Crystal; Symmetry; Theory; Bulk modulus [GPa]
Rh2PdZn3; P4/mmm, #123; r2SCAN; 183
Zn2O(SO4); C2/m, #12; r2SCAN; 63
La5YP6; C2/m, #12; r²SCAN+rVV10; 80
Ba2Ca2BiSbSe; I4mm; r²SCAN+rVV10; 35
NbV6Mo; Amm2, #38; r2SCAN; 157
YO; P-3m1, #164; r²SCAN+rVV10; 83
BaMn2Al9; P6/mmm, #191; r2SCAN; 72
Er6CoBr10; P-1; r²SCAN+rVV10; 25
RhCuGa2; I-4m2, #119; r2SCAN; 165
ZnSc5S8; F-43m; r2SCAN; 81
CuHg2GaSe4; I-42m, #121; r²SCAN+rVV10; 61
Tutton salt Cs2Mn(SO4)2·6H2O; -; r²SCAN+U; 25